A surface Zn atom (bonded to 4 O; 1.3 Å below the adsorbate-free surface's top heavy atom; one of 2 alike) beside intact adsorbed CO2 on hydroxyl-terminated wurtzite ZnO(0001) with bridging OH at a surface density of 5.6 nm⁻² (coverage 0.92 × 10¹⁴ cm⁻²) was studied in r2SCAN ΔSCF on r2SCAN+rVV10 geometries (remark: the slab has an unscreened polarization field; the slab's own field lowers the top's lines by roughly 0.2 eV against the substrate's; a bond of the surface opens), where its ΔE$_B$(Zn 2p3/2) relative to the substrate line equals 0.44 eV and its Zn 2p3/2 initial-state shift vs. the substrate line equals 0.24 eV.